First-principles data

With r²SCAN+rVV10, we obtain for Cs5At2Cl3 (C2/m) a theoretical lowest direct bandgap of 3.99 eV, a theoretical band gap with SOC of 3.28 eV and a theoretical spin-orbit-corrected direct band-gap energy of 3.28 eV.
With hybrid DFT (HSE06), we obtain for Fr5Br4Cl (Immm) a theoretical lowest direct bandgap of 5.01 eV, a theoretical band gap with SOC of 4.79 eV and a theoretical spin-orbit-corrected direct band-gap energy of 4.90 eV.
Calculations on vanadyl trifluoride (Pna2_1) with hybrid DFT (HSE06) yield a theoretical lowest direct bandgap of 5.14 eV and a theoretical band gap with SOC of 5.10 eV.
With hybrid DFT (HSE06), we obtain for Cs3GeAsSe5 (P2_1/c) a theoretical lowest direct bandgap of 2.77 eV and a theoretical band gap with SOC of 2.68 eV.